DFT results

According to r2SCAN+rVV10, orthorhombic Bi2PtY5 (Pnma, no. 62) has a zz component of the Pt electric-field-gradient tensor in its principal axis system of 16.7 ×10²¹ V/m² and a Pt quadrupolar asymmetry parameter ηQ of 0.80.